Calculated properties

[r2SCAN] rhombohedral PaSc3Tc3 (R3m): L* value = 79, CIE 1976 a* coordinate = 0.00, CIELAB b* (+ yellow, − blue) = 0.00, C* = 0.00
[r2SCAN] rhombohedral SrPt2Al (R-3m): L* value = 81, CIE 1976 a* coordinate = 0.00, CIELAB b* (+ yellow, − blue) = 11, C* = 11
[r2SCAN] orthorhombic MgGa6Sn (Amm2): L* value = 95, CIE 1976 a* coordinate = 0.00, CIELAB b* (+ yellow, − blue) = 0.00, C* = 0.00
[r2SCAN] La3Au2Al7 (R-3m): L* value = 83, CIE 1976 a* coordinate = 0.00, CIELAB b* (+ yellow, − blue) = 1, C* = 1
[r2SCAN] BaPt3GeSi (Cmcm): L* value = 70, CIE 1976 a* coordinate = 6, CIELAB b* (+ yellow, − blue) = -4, C* = 8
[r2SCAN] hexagonal V6Ge2P (P-62m): L* value = 80, CIE 1976 a* coordinate = 1, CIELAB b* (+ yellow, − blue) = 4, C* = 4
[r2SCAN] monoclinic In5Ga2Sn4 (P2/m): L* value = 95, CIE 1976 a* coordinate = 0.00, CIELAB b* (+ yellow, − blue) = 0.00, C* = 0.00
[r²SCAN+rVV10] orthorhombic Sr4Bi2N (Cmmm): L* value = 58, CIE 1976 a* coordinate = -4, CIELAB b* (+ yellow, − blue) = -9, C* = 10
[r2SCAN] hexagonal YCu2Ga (P63/mmc): L* value = 74, CIE 1976 a* coordinate = -7, CIELAB b* (+ yellow, − blue) = 6, C* = 9
[r2SCAN] tetragonal ordered Ba0.5Ca0.5Ag (P4/mmm): L* value = 74, CIE 1976 a* coordinate = 0.00, CIELAB b* (+ yellow, − blue) = -9, C* = 9
[r2SCAN] cubic MgVRuIr (F-43m): L* value = 85, CIE 1976 a* coordinate = 0.00, CIELAB b* (+ yellow, − blue) = 1, C* = 1
[r²SCAN+rVV10] rhombohedral La8Sb3PTe4 (R-3m): L* value = 61, CIE 1976 a* coordinate = -1, CIELAB b* (+ yellow, − blue) = -3, C* = 4